Calculated properties

perovskite BaZrO3 with 1 In substituting for Zr and 1 H interstitial per 8 formula units, lowest-energy ordering sampled, stress-free Pm structure, pseudocubic axes labeled so that a ≤ b ≤ c
functional: r²SCAN+rVV10
remark: this method missed its lab check
a-axis soft-mode frequency: 116 1/cm
soft phonon frequency for polarization along b: 97 1/cm
ω_soft (E ∥ c): 125 1/cm
soft-mode share of the a-axis lattice permittivity: 0.30
soft-mode fraction of the ionic dielectric constant along b: 0.13
c-axis soft-mode contribution normalized to the c-axis ionic dielectric constant: 0.12

amorphous Ga2O3, Ga atom (neighbours O at 1.85, 1.87 and 1.87 Å; nearest metal Ga at 2.66 Å; 1.19 Å from the defect) with the most spin in its sphere at an O vacancy with one H 3.0 Å away (charge 0; as H on metal; the missing O was bonded to 3 Ga; the metals nearest to the vacant site are Ga at 1.2 Å, Ga at 1.8 Å, Ga at 2.5 Å, Ga at 3.1 Å and Ga at 3.2 Å)
functional: r2SCAN meta-GGA
remark: a learned potential made the glass; this form is never the stable one in HSE06
Ns↑ − Ns↓ in the atom's PAW sphere: 0.118 electrons
l = 1 projected spin population in the atom's PAW augmentation sphere: 0.125 electrons
local d spin magnetization in the PAW sphere: 0.009 electrons

atomic N on the Al-terminated NiAl(100) surface, the most weakly bound atom of an adsorbed layer of 4.5 N atoms/nm² (3 per cell), with the others left on the surface, most stable site
functional: rev-vdW-DF2
Δz of N from the topmost clean-surface atoms (positive outward): 0.59 Å
r(N–nearest Al): 1.98 Å
r(N–nearest Ni): 2.17 Å
nearest-neighbor N–N distance between this atom and the rest of the layer: 2.88 Å
q_Bader(N): -2.24 e

shorted MIM capacitor with a wurtzite Al0.67Sc0.33N(0001) dielectric and Pt(111) electrodes, 8 cation planes thick, ordered alloy with zigzag chains of the rarer cation, fcc Pt strained to fit the film, abrupt single-domain model, with 1 N removed and 1 O added for each outermost cation at its top interface, polarized toward the top interface
functional: r²SCAN+rVV10
remark: not checked against measurements; a band edge is near the Fermi level in r2SCAN+rVV10, so carriers may spill into the film
out-of-plane zero-field polarization of the structure at the film center, relative to the layered hexagonal phase: 93.5 μC cm⁻²
electric flux density D at mid-thickness of the film: 88.7 μC cm⁻²

chlorine interstitial defect in amorphous In-Ga-Zn oxide of metal composition In:Ga:Zn = 1:4:1, EF at the CBM, referenced to ½Cl2
functional: r2SCAN meta-GGA
remark: a learned potential made the glass; not checked against measurements
σ(E_f) over sites, q = -1: 0.54 eV

tin at the coincidence-lattice interface of iridium (111) with the tantalum-terminated (0001) face of WC-type TaN, one impurity atom per 1.02 nm², near-coincidence match of 16:13 surface cells, in-plane rotation 13.9°, misfit accommodated by straining TaN 2.7% and 2.7%
functional: r2SCAN meta-GGA
remark: not checked against measurements; an idealized interface, with no sites tried inside the TaN; the host has moments that may be an artifact; the conductor would break within itself first
free-surface segregation energy in iridium, solute on the Ir fracture surface, referenced to a bulk substitutional site (negative if bound): -2.28 eV

cleavage of the Ge–O bond of the germanium silicate cluster model GeF3-OSi(OH)3 by OH⁻ in water, microsolvated by 3 extra waters, 1 mol/L etchant, associative route
functional: ωB97M-V/C-PCM//B3LYP-D4
remark: this method missed its lab check
Gibbs energy change ΔG for forming the prereaction complex from the separated reactants at 25 °C: -33.3 kJ mol⁻¹
relative Gibbs energy of intermediate 1 (adduct, 25 °C, separated reactants = 0): -71.7 kJ mol⁻¹
free energy of intermediate 2 (an adduct) with respect to the isolated reactants at 25 °C: -147.3 kJ mol⁻¹
ΔG(isolated reactants → TS3) at 25 °C with the Ge-O bond forming in TS3: -128.4 kJ mol⁻¹
relative free energy ΔG of the adduct INT3 at 25 °C with the separated reactants as reference: -138.8 kJ mol⁻¹
Gibbs free energy of the fourth intermediate (adduct) relative to the separated reactants at 25 °C: -101.5 kJ mol⁻¹

SiH3SiHSiH3 at Ni-terminated Ni2Si(100) (δ phase, b < a < c axis convention) precovered by 13.4 Si per nm², supercell area of 1.05 nm²
functional: RPBE//rev-vdW-DF2
remark: the same calculation in rev-vdW-DF2 missed its lab check on clean surfaces; the surface itself rearranges; a bond is so stretched that an adsorbate may be little more than its pieces; an adsorbed state may be short-lived; the clean surface was searched harder than the layer
adsorption energy relative to that on the clean surface (positive = destabilized): 2.16 eV

alpha-quartz SiO2 [P3221], N on O's site next to interstitial Li, charge -1, spin 1/2, about C1 symmetry, nucleus: O with 2 Si at 1.60 to 1.74 Å and 1 Li at 1.85 Å, 1.74 Å from the atom with the most spin
functional: r²SCAN on HSE06 geometries
remark: this charge is never the stable one; in a test radical the isotropic part was over 25% off the all-electron value
¹⁷O A_iso: -177 MHz
axial component of the ¹⁷O hyperfine tensor, (A∥ − A_iso)/2: -13.9 MHz

wurtzite gallium nitride, Mn_Ga–Li_Ga complex, charge -1, Cs symmetry, local vibrational mode: the 4th highest of 7, in a phonon gap
functional: r2SCAN meta-GGA
remark: its lab check passed, but had no case like this
harmonic vibrational frequency: 425 1/cm
ω_harm (⁶Li substituted for ⁷Li at the defect Li): 433 1/cm

zircon-type ZrSiO4, vanadium substitutional on Si
functional: r²SCAN with HSE06 band edges
remark: less sure for a partly filled d or f shell; the host's gap may be too narrow; this method missed its lab check
(+/0) donor level above the valence band: 3.56 eV
(+/0) donor level below the conduction band: 2.89 eV
(0/-) acceptor level above the valence band: 4.35 eV
(0/-) acceptor level below the conduction band: 2.10 eV

hexagonal La2O3 [P-3m1], Y on La's site next to a vacancy of O, charge -2, on the O site with 6 La at 2.73 Å, atom: O with 1 Y at 2.35 Å and 3 La at 2.36 to 2.50 Å, 2.3 Å from the defect
functional: HSE06 ΔSCF on r²SCAN geometries
remark: such values missed their lab check
ΔEB(O 1s) relative to the same site in the perfect lattice: -0.40 eV
O 1s core-level shift with respect to the site-averaged pristine bulk value: -0.26 eV

hydroxylated monoclinic HfO2(-111) surface bearing 2.3 terminal OH and 2.3 bridging OH per nm², reaction O-H* + InCp → O-In* + CpH (first ligand exchange), cell area 1.31 nm²
functional: RPBE//r²SCAN+rVV10
remark: not checked against measurements; other bonds change too
reaction energy after byproduct desorption, relative to the separated reactants: 0.30 eV
relative energy of the adsorbed product state before desorption (separated reactants = 0): 0.44 eV
gaseous product desorption energy: -0.15 eV

SiHCl2 on the Si-terminated tetragonal MoSi2(112) surface at an initial I coverage of 5.6 atoms/nm², supercell area of 1.24 nm²
functional: RPBE//rev-vdW-DF2
remark: the same calculation in rev-vdW-DF2 missed its lab check on clean surfaces; the surface itself rearranges; the layer rearranges into a higher form than its reference, and a lower one may exist; the search may have missed a lower arrangement of the layer
E_form (ref. HCl(g), SiH4(g), H2(g)): 0.17 eV

bare (0001) surface of α-Al2O3, N atom (bonded to 2 H and C, and to Al of the surface) of intact adsorbed MeNH2, at a coverage of 0.73/nm²
functional: r²SCAN ΔSCF on r²SCAN+rVV10 geometries
remark: not checked against measurements
core-level N 1s binding-energy shift (relative to N bonded to 2 H and C in gaseous MeNH2): 1.67 eV
initial-state part of the N 1s shift (relative to N bonded to 2 H and C in gaseous MeNH2): 2.79 eV
final-state (screening) part of the N 1s shift (relative to N bonded to 2 H and C in gaseous MeNH2): -1.12 eV

SiC [P63mc], C vacancy at the Si core of the basal 90° Shockley partial, 4H polytype, Burgers vector 1/3⟨1-100⟩, line along ⟨11-20⟩, glide plane (0001), core structure: glide set, with the single-period reconstruction, one defect per 12.3 Å of line
functional: HSE06 on r²SCAN geometries
remark: not checked against measurements
bulk defect level (+1/0) above Ev: 1.73 eV
bulk defect level (0/-1) above Ev: 2.73 eV
bulk defect level (-1/-2) above Ev: 2.74 eV

a-In–Ga–Zn–O with cation ratio In:Ga:Zn = 3:2:1, In atom (with a share of the trapped electrons; neighbours O at 2.18, 2.19 and 2.36 Å; nearest metal Zn at 3.01 Å; 2.35 Å from the defect) at an O vacancy holding one H (charge -1; as H on metal; the missing O was bonded to 4 In; nearest metals In at 1.9 Å, In at 2.1 Å, In at 2.4 Å, In at 2.9 Å and Ga at 3.5 Å)
functional: r²SCAN ΔSCF
remark: not checked against measurements; a learned potential made the glass; it may ionize in a larger cell; metals trap two of the electrons, and in HSE06 such forms are almost never as stable as charge +1; without the cell's charged background, about 0.2 eV higher per unit of positive charge
EB(In 3d) − ⟨EB(In 3d, defect-free film)⟩: -1.01 eV

Al3Ni2 [P-3m1], vacancy-assisted In migration, from substitutional In on the Ni sublattice plus an Ni vacancy, the most stable pair having In on an Al site
functional: r2SCAN meta-GGA
local magnetic moment on In in the most stable configuration: 0 μB
relaxation volume in the lowest-energy state: 10.7 Å³
nearest indium-nickel separation in the lowest-energy state: 2.71 Å
nearest indium-aluminum separation in the lowest-energy state: 2.72 Å

Co(CH2CHCH2)(CO)3* → Co(CH2CHCH2)(CO)2* + CO* on Co-precovered, Si-terminated CoSi2(111) (6.1 Co/nm²), supercell area of 1.49 nm²
functional: rev-vdW-DF2
remark: this method missed its lab check on clean surfaces' barriers; the barrier may be far too high, as the path may not begin at the reactant's lowest pose
apparent activation energy relative to the gas-phase reactant: -2.26 eV

unfunctionalized RuAl(110), ordered monolayer of the phosphonic acid C4H11O3P (R-PO(OH)2 → RPO3H* + ½ H2, R = butyl), 3.99 × 10¹⁴ molecules/cm², 1 per cell
functional: optB88-vdW on rev-vdW-DF2 geometries
remark: not checked against measurements; r2SCAN+rVV10's magnetism here may be an artefact; noisy by about 0.05 eV
work function of the bare surface: 4.91 eV

reaction Rh(MeCp)(chd)* → Rh(chd)* + (MeCp)* on Rh(211) precovered with 11.2 H per nm², 1.78 nm² cell, chd: 1,3-cyclohexadiene
functional: rev-vdW-DF2
breaking Rh-C bond distance at the TS: 2.61 Å
magnitude of the imaginary vibrational wavenumber at the saddle point, slab kept rigid: 29 1/cm
net Bader charge of the adsorbate at the transition state: 0.13 e
zero-point energy correction to the forward activation energy: 0.00 eV

p(2×2) asymmetric-dimer phase of bare Si(100), band of the skeletal bend at N bonded to two C and Si (mixed with the motion of the slab's own bonds; the higher in wavenumber of 2 such; one mode per cell) at the reacting site after the step Hf(NEtMe)4 → Hf(NEtMe)3* + NEtMe*, 1.2 nm² surface cell
functional: DFT (PBEsol)
remark: not checked against measurements; the product may have lower forms; less sure, as it couples to atoms that were held
IR intensity per cell with the field normal to the surface: 0.5 km/mol

reaction Ru(chd)(CO)3* → Ru(cyclo[CH2CHCHCHCHCH])(CO)3* + H* on Ru/Si-terminated CsCl-type RuSi(110), chd: 1,3-cyclohexadiene
functional: harmonic transition-state theory on optB88-vdW//rev-vdW-DF2
remark: the same calculation in rev-vdW-DF2 missed its lab check on barriers; the barrier may be too low, as DFT didn't follow the whole path; the barrier may be far too high, as the path may not begin at the reactant's lowest pose
decadic logarithm of the forward rate coefficient in s⁻¹ at 200 °C: -5.5
decadic logarithm of the forward rate coefficient in s⁻¹ at 300 °C: -1.9
decadic logarithm of the forward rate coefficient in s⁻¹ at 400 °C: 0.6
log10 of the reaction probability per incident gas molecule at 300 °C: -5.3

HfZrO4 [Pc], Mg on Hf's site next to W on Hf's site, polar orthorhombic phase, Hf and Zr in alternate (001) planes, charge -2, spin 1, about C1 symmetry, nucleus: W with 7 O at 2.02 to 2.29 Å, part of the defect and with the most spin
functional: r²SCAN on HSE06 geometries
remark: transition-metal guests' couplings missed their lab check; the orbital term is left out, and may be large; the isotropic part lacks core polarization; in a test radical the isotropic part was over 25% off the all-electron value
dipolar hyperfine constant T(¹⁸³W) (A∥ = A_iso + 2T): 8.33 MHz

antipolar orthorhombic (Pbca) HfO2 with Ba on 6.25% of the cation sites and compensating vacancies on 3.12% of the O sites, clamped to the polar phase's (111) plane at 0% biaxial strain, in its own lowest orientation, one quasi-random Hf30Ba2O62 cell
functional: DFT-LDA
remark: not checked against measurements
short lattice constant of the pseudocubic cell: 4.949 Å
middle pseudocubic lattice parameter: 5.065 Å
longest pseudocubic lattice constant: 5.227 Å

post-reaction complex of the gas-phase protolysis TaH3(CH3O)2 + H2 → TaH4(CH3O) + CH3OH, calculated as a singlet
functional: r²SCAN-D4//ωB97X-D3(BJ)
remark: not checked against measurements
enthalpy relative to the separated reactants at 298 K: 122.1 kJ mol⁻¹

amorphous In-Ga-Zn oxide (In:Ga:Zn = 1:1:4), H on metal at an O vacancy holding one H (charge -1; with two electrons trapped on metals)
functional: LAK on r²SCAN geometries
remark: such values missed their lab check, which had only other elements; a learned potential made the glass; most sites may ionize in a larger cell; some sites include a lasting rearrangement of the glass; most sites are probably less stable than at charge +1
absolute ²H quadrupole coupling constant C_Q, averaged over 22 sites: 0.062 MHz
minimum magnitude of the ²H quadrupolar coupling constant C_Q over 22 sites: 0.033 MHz
max. absolute ²H QCC (C_Q, 22 sites): 0.085 MHz
1σ spread in the magnitude of C_Q(²H) across 22 sites: 0.015 MHz
average of abs(C_Q) for hydrogen-2 over the 5 sites where it is bound to 1 Ga and 1 Zn: 0.067 MHz
average of abs(C_Q) for hydrogen-2 over the 3 sites where it is bound to 1 In and 1 Zn: 0.054 MHz

β-Si3N4(0001) with 6.0 NH2 and 6.0 NH per nm², band of the Hf-N stretch of NH2 bonded to Hf (mixed with the rock of CH3 bonded to N; 2 modes per cell) at the reacting site before the step N-Hf(NH2)(NMe2)2* + NH3 → N-Hf(NH2)2(NMe2)* + HNMe2 (earlier: Hf(NMe2)4 binds at N-H and loses NMe2 as HNMe2, then NH3 replaces the grafted group's NMe2 with NH2, releasing HNMe2), 1.5 nm² cell
functional: r²SCAN+rVV10
remark: such values missed their lab check in r2SCAN+rVV10; less sure, as it couples to atoms that were held
lowest harmonic frequency in the band: 514 1/cm
harmonic wavenumber of the highest mode in the band: 533 1/cm
harmonic IR band position for out-of-plane polarization: 533 1/cm
harmonic wavenumber for an electric field parallel to the surface: 519 1/cm

a-In–Ga–Zn–O with cation ratio In:Ga:Zn = 1:1:2, O atom (bonded to 2 In, 1 Ga and 1 Zn; 3.57 Å from the defect) at interstitial H (charge -1; as H on metal; nearest metals Ga at 1.7 Å, Zn at 2.2 Å, In at 2.2 Å, Zn at 2.8 Å and In at 3.1 Å)
functional: r2SCAN meta-GGA
remark: such values missed their lab check; a learned potential made the glass; usually not the lowest form at this charge
NQCC C_Q for ¹⁷O: 3.44 MHz
η (EFG): 0.35

the reaction SiFN(CH3)2* → SiN(CH3)2* + F* on Si-terminated Mo5Si3(110)
functional: harmonic transition-state theory on rev-vdW-DF2
remark: this method missed its lab check on barriers
decadic logarithm of the forward rate coefficient in s⁻¹ at 200 °C: 5.3
decadic logarithm of the forward rate coefficient in s⁻¹ at 300 °C: 6.6
decadic logarithm of the forward rate coefficient in s⁻¹ at 400 °C: 7.5
300 °C reverse rate constant per site at unit coverages, log10(k/s⁻¹): 8.6

tetragonal rutile tin dioxide, Zn_Sn–Ta_Sn complex, charge 0, spin 1/2, about Cs symmetry, nucleus: O with 2 Sn at 2.14 to 2.17 Å and 1 Zn at 2.27 Å, with the most spin
functional: r²SCAN on HSE06 geometries
remark: in a test radical the isotropic part was over 25% off the all-electron value
¹⁷O A_iso: -94.4 MHz
axial component of the ¹⁷O hyperfine tensor, (A∥ − A_iso)/2: -117 MHz

hydroxylated anatase TiO2(001), with 4.7 terminal OH per nm², O atom (bonded to C, and to Ti of the surface) of intact adsorbed butanal, coverage 0.78 per nm²
functional: HSE06 ΔSCF on r²SCAN+rVV10 geometries
remark: not checked against measurements; the real surface's full reconstruction is left out; at best metastable, as a reacted form is lower; a bond of the surface opens
core-level O 1s binding-energy shift (relative to O bonded to C in gaseous butanal): -1.17 eV